{"formula": "Hf2Si2O5N2 in non-crystalline form", "case": "reaction Hf-N + H2O → Hf-OH + H-N of one molecule with one Hf-N bond, lowest among the bonds of this kind examined", "xc": "rev-vdW-DF2 on r2SCAN+rVV10 geometries", "remark": "barely checked against measurements; a learned potential made the glass; probably about 0.2 eV too low, to judge by coupled cluster on molecules; the search is unsure in glasses with a metal; the attacked bond doesn't fully break", "transition-state energy (relative to the free gas and the empty glass) [eV]": -0.56}
{"formula": "bare Ru(0001)", "case": "reaction HfCp(OMe)3 → C8H13HfO3* + H* (by C-H scission; HfCp(OMe)3 = (cyclopentadienyl)trimethoxohafnium) at a full inhibitor layer of bis(dimethylamino)dimethylsilane (bound by SiMe2(NMe2)2 → SiC6H17N2* + ½ H2; 1.9 per nm²), 1.57 nm² cell, gas at 10 Pa", "xc": "transition-state theory on r2SCAN+rVV10", "remark": "not checked against measurements; an unconfirmed saddle; assumes that the H is carried off; with estimated vibrations", "log10 of the net rate per site in s⁻¹, ignoring competing reactions (150 °C)": -7.9, "log10 of the net rate per site in s⁻¹, ignoring competing reactions (250 °C)": -7.5, "log10 of the net rate per site in s⁻¹, ignoring competing reactions (350 °C)": -7.3}
{"formula": "isolated Ta atom on H–Si(111) with one H bonded to every outermost Si atom", "case": "adsorbate–surface reactions permitted", "xc": "rev-vdW-DF2", "remark": "the same calculation in r2SCAN+rVV10 missed its lab check; it reacts with the surface, and a lower structure may well be missing", "binding energy against the free atom (positive if bound) [eV]": 4.72}
{"formula": "gas-phase reaction OCHNCO → NCHO + CO", "xc": "a collision-limit estimate on ωB97M(2)//PBE0-D3(BJ) with Lindemann falloff", "remark": "not checked against measurements; the products need a change of spin", "log10 of an upper bound on the rate constant in s⁻¹ (300 °C, in 100 Pa of N2)": -16.4}
{"formula": "Cu", "sg": "Fm-3m", "case": "free-standing 1.24 nm thick (111) film, 6 atomic layers, with 9 N atoms/nm² adsorbed in an ordered layer on the top face, 300 K, current along [10-1]", "xc": "DFT (r2SCAN)", "remark": "not checked against measurements; the adsorbed layer is unstable against desorbing as molecules", "ballistic conductance per width [G₀/nm]": 11.7, "ballistic conductance per cross-sectional area [×10¹⁵ S/m²]": 0.730, "ratio to the bulk's ballistic conductance per area": 0.622, "ratio to the bulk's conductivity (at the same constant relaxation time)": 0.391, "ratio to the clean film's ballistic conductance (along the same crystal direction)": 0.605}
{"formula": "appearance of F⁺ from gaseous CF3CH2OCF2CHF2 under electron impact (co-products: CHF2CFOCH2CF3 + 2 e⁻)", "case": "parent molecule: 1,1,2,2-tetrafluoroethyl 2,2,2-trifluoroethyl ether", "xc": "r2SCAN-D4//ωB97X-D3(BJ)", "thermochemical threshold energy at 0 K [eV]": 22.61}
{"formula": "Ni5Al3", "sg": "Cmmm, #65", "case": "Ni-on-Al antisite defect, 2b Al sublattice, a axis shorter than b axis", "xc": "RPBE + dilute-defect thermodynamics", "remark": "not checked against measurements", "effective formation energy at low temperature (stoichiometric crystal) [eV]": 0.43}
{"formula": "a-InGaZnO (In:Ga:Zn = 3:1:2)", "case": "In atom (bonded to 6 O at 2.18 to 2.35 Å), pristine, quenched model 6", "xc": "HSE06 on r2SCAN geometries", "remark": "such values missed their lab check, which had only other elements; a learned potential made the glass", "quadrupole coupling C_Q of ¹¹⁵In [MHz]": 194}
{"formula": "H at an interstitial site in amorphous In-Ga-Zn oxide (In:Ga:Zn = 2:1:2 at. ratio)", "case": "161-atom supercell, sample 7", "xc": "r2SCAN + transition-state theory", "remark": "a learned potential made the glass; the activation energy is too high, to judge by measurements", "log10 of the defect's diffusivity in cm²/s (charge +1, at 100 °C)": -17.7, "log10 of the defect's diffusivity in cm²/s (charge +1, at 200 °C)": -14.2, "log10 of the defect's diffusivity in cm²/s (charge +1, at 300 °C)": -12.0, "log10 of the defect's diffusivity in cm²/s (charge +1, at 400 °C)": -10.4}
{"formula": "a free-standing (112) film of 8 cation layers cut from tetragonal (P42/nmc) HfO2", "case": "indexed on a 3.6 × 3.6 × 5.2 Å cell, with 1 NH3 taken up on each face per 36 Å² cell", "xc": "r2SCAN+rVV10", "remark": "the same calculation in HSE06 missed its lab check; it may have no barrier to the lower form; sensitive to the arrangement of H; only metastable; the k-mesh can miss a band edge", "ionisation energy (from the bulk band edge, mean of both faces) [eV]": 7.42}
{"formula": "Ru at the coincidence interface of Cu(111) with Ta-terminated trigonal Ta2N(0001)", "case": "one solute atom per 0.72 nm², matched at 13:9 surface cells, rotated by 13.9°, Ta2N strained by -1.2% and -1.2%", "xc": "DFT (r2SCAN)", "remark": "not checked against measurements; an idealized interface, with no sites tried inside the Ta2N", "segregation energy from a substitutional site in bulk Cu (negative if bound) (most stable site) [eV]": -0.78}
{"formula": "N on O's site in amorphous In-Ga-Zn oxide (In:Ga:Zn = 10:1:1)", "case": "at an O site originally bonded to In at 2.11 Å, In at 2.18 Å, In at 2.20 Å, In at 2.44 Å", "xc": "HSE06 (relaxed in HSE06)", "remark": "a learned potential made the glass; not checked against measurements, and a related check on crystals missed; one site in one model", "transition level below conduction band (+1/0) [eV]": -0.11, "transition level below conduction band (0/-1) [eV]": 0.44, "transition level above valence band (+1/-1) [eV]": 1.86, "transition level above valence band (+1/0) [eV]": 2.13, "transition level above valence band (0/-1) [eV]": 1.58}